Simulation summary

1. Sc2Sb2STe5, sheet: DFT (r2SCAN) (remark: doubtful) CBM depth below vacuum 4.16 eV
2. GeSb2Te4 (GST-124), sheet: HSE06@PBE (remark: doubtful: the k-points may have missed a band edge, or a crossing of bands) CBM depth below vacuum 4.43 eV